Simulation summary

- Al2Cu (P-3m1), neutral C interstitial, 27-atom cell: r2SCAN meta-GGA density of states within about 0.4 eV of the Fermi level 0.271 states/eV per atom
- (010) NiCuAl surface (Cm), d<sub>slab</sub> = 6.8 Å: DFT (PBE) mean distance to the nearest neighbour 2.445 Å, distance between the film's outermost nuclei 5.668 Å, shortest distance between two atoms 2.366 Å
- Sc3YAl2N6 (C2), Mg substituting for Al (6-fold site), 1 in 6: DFT (PBE) computed widest gap near the Fermi level 0.839 eV, computed gap between filled and empty levels 0.000 eV
- BaAgNiP<sub>2</sub> (I-4m2): MACE-MPA-0 (machine-learned potential) (remark: doubtful: it relaxed to a cell whose proportions differ from the given one's by over 8%) formation energy -0.4 eV per atom
- Al3GaP4 (P-43m): PET-MAD-S 1.6 (machine-learned potential) energy of mixing from AlP and GaP in the F-43m structure 0.633 meV/atom
- BaCuNiAs<sub>2</sub> (I-4m2): DFT-LDA density of states within about 0.2 eV of the Fermi level 0.589 states/eV per atom
- (100) B<sub>2</sub>Te<sub>5</sub> surface (I4/m), d<sub>slab</sub> = 16.0 Å: HSE06 hybrid DFT computed smallest direct gap 1.301 eV
- SnSiGe<sub>2</sub>O<sub>8</sub> (C2): r2SCAN meta-GGA mean distance from Si to its 4 nearest neighbours 1.622 Å, mean distance from Ge to its 4 nearest neighbours 1.743 Å
- 1T-tantalum disulfide, free-standing 2D crystal, number of layers: 1: PBE+D3(BJ) density of states within about 0.2 eV of the Fermi level 0.489 states/eV per atom
- tetrataenite (NiFe), (101) face, d<sub>slab</sub> = 6.2 Å: DFT (PBE) mean distance to the nearest neighbour 2.482 Å, distance between the film's outermost nuclei 4.040 Å, shortest distance between two atoms 2.481 Å
- (11-20) In<sub>2</sub>Bi surface (P-6m2), d<sub>slab</sub> = 13.6 Å: DFT (PBE) work function 3.6 eV
- L12-ordered AgAu<sub>3</sub>: DFT (PBE) formation energy -0.1 eV per atom
- LaIr3Ge2 (P6/mmm), Ba substituting for La, 1 in 6: DFT (PBEsol) lattice constant a 5.646 Å, lattice constant c 3.806 Å, mean distance from the doped site to its 20 nearest neighbours 3.433 Å, change in volume per atom 0.653 %
- (11-20) GaInAsBi surface (R3m), d<sub>slab</sub> = 8.9 Å: WC (remark: doubtful: it includes the strain energy of another functional's geometry) surface energy 0.4 J/m²
- SiSe2 (Ibam), neutral Se vacancy, 36-atom cell, Si-rich: r2SCAN meta-GGA (remark: doubtful: it includes the strain energy of another functional's geometry) formation energy 1.4 eV
- α-lead(II) oxide (P4/nmm), substitutional tin on the lead site, 1 of 16 replaced: rev-vdW-DF2 substitution energy -0.5 eV
- CsK<sub>3</sub>Cl<sub>2</sub>I<sub>2</sub> (I4/mmm): r2SCAN meta-GGA mean electron effective mass 0.39 electron masses
- CaCl2 (Fm-3m), (111) surface, 7.6 Å film: r2SCAN meta-GGA ionization potential 7.7 eV
- MoRu2IrO8 (Pm): r2SCAN meta-GGA (remark: doubtful: two programs disagree under PBEsol) energy of mixing from Ru3IrO8 and Mo3IrO8 in the P2/m structure -9.558 meV/atom
- rock-salt BaTe (Fm-3m), (110) surface, 17.5 Å film: HSE06@PBE ionization potential 4.4 eV [expt.: BaTe (cubic, Fm-3m): ionisation energy = 4.8 eV (298 K, photoelectric threshold)]
- (110) indium antimonide surface, d<sub>slab</sub> = 6.9 Å: HSE06 hybrid DFT electron affinity 4.3 eV [expt.: electron affinity = 4.59 eV (single crystal, (110) face, photoelectric threshold minus gap)]
- Ag<sub>2</sub>P<sub>2</sub>Te<sub>3</sub>S<sub>3</sub> (Cm): r2SCAN meta-GGA (remark: doubtful: it includes the strain energy of another functional's geometry) energy of mixing from AgPS3 and AgPTe3 in the C2/m structure 28.30 meV/atom
- Sc<sub>6</sub>VTe<sub>2</sub> (P-62m): PET-MAD-S 1.6 (machine-learned potential) formation energy -0.6 eV per atom
- W<sub>2</sub>MoSi<sub>4</sub>Ge<sub>2</sub> (C2): PET-OMat-S (machine-learned potential) (remark: without LO-TO splitting) highest zone-center phonon frequency 397 cm⁻¹